DFT results

According to r2SCAN, Ge, doped with 10^20.05 cm⁻³ Ga, grown at 900 °C has a base-10 logarithm of the hole concentration per cm³ of 20.05.

According to r²SCAN, BaRh2B2 (No. 139) (rich: Ba) has a surface energy of the most stable face and termination under the most Ba-rich conditions of 0.39 J/m^2 and a work function ϕ (energetically favoured facet and termination, most barium-rich conditions) of 2.81 eV.